* reaction Mo(CH2CHCH2)Cp(CO)2* → Mo(cyclo[CCHCHCHCH])(CH2CHCH2)(CO)2* + H* on Mo(110) precovered with 4.6 O per nm², supercell area of 1.75 nm²: rev-vdW-DF2 (remark: this method missed its lab check on clean surfaces' barriers; the barrier may be too high, as the path starts above the reactants' lowest state; any barrier to entering the layer is left out) E_a,app (from the gas-phase reactant) -3.31 eV
* the reaction Ru(cymene)(chd)* → Ru(chd)* + cymene* on Ru(10-15) precovered with 5.9 O per nm², 1.69 nm² cell, chd: 1,3-cyclohexadiene, cymene: p-cymene: optB88-vdW//rev-vdW-DF2 (remark: the same calculation in rev-vdW-DF2 missed its lab check on clean surfaces' barriers; the barrier may be far too high, as the path may not begin at the reactant's lowest pose; the layer rearranges into a higher form than its reference, and a lower one may exist; the search may have missed a lower arrangement of the layer; the path may rise further; only an estimate, as no saddle converged) E_a,app (from the gas-phase reactant) -2.65 eV
* the reaction CH3CH2I* → CH2CH2I* + H* on Rh(111) precovered with 6.0 Cl per nm², 1.01 nm² cell: optB88-vdW//rev-vdW-DF2 (remark: the same calculation in rev-vdW-DF2 missed its lab check on clean surfaces' barriers; any barrier to entering the layer is left out) E_a,app (from the gas-phase reactant) 0.13 eV
* reaction Ir(MeCp)(cod)* → Ir(cyclo[CCH2CH2CHCHCH2CH2CH])(MeCp)* + H* on Ir(111) precovered with 5.0 O per nm², 1.61 nm² cell, cod: 1,5-cyclooctadiene: rev-vdW-DF2 (remark: this method missed its lab check on clean surfaces' barriers; any barrier to entering the layer is left out) E_a,app (from the gas-phase reactant) -0.57 eV